Simulation summary

MgZn2O3 (Cc) was studied in r²SCAN, where its centroid of the Mg-projected phonon DOS equals 360 cm-1, its centroid of the Zn-projected phonon DOS equals 185 cm-1 and its centroid of the O-projected phonon DOS equals 453 cm-1.
Within r²SCAN+U+rVV10, Cs2CuMnCl6 (#129) is found to have a centroid of the Cs-projected phonon DOS of 65 cm-1, a centroid of the Cu-projected phonon DOS of 137 cm-1, a centroid of the Mn-projected phonon DOS of 151 cm-1 and a centroid of the Cl-projected phonon DOS of 152 cm-1.
Within r²SCAN, AgWSbO6 (#163) is found to have a centroid of the Ag-projected phonon DOS of 74 cm-1, a centroid of the W-projected phonon DOS of 168 cm-1, a centroid of the Sb-projected phonon DOS of 220 cm-1 and a centroid of the O-projected phonon DOS of 458 cm-1.
Cs3TaSe4 (#62) was studied in r²SCAN+rVV10, where its centroid of the Cs-projected phonon DOS equals 56 cm-1, its centroid of the Ta-projected phonon DOS equals 155 cm-1 and its centroid of the Se-projected phonon DOS equals 125 cm-1.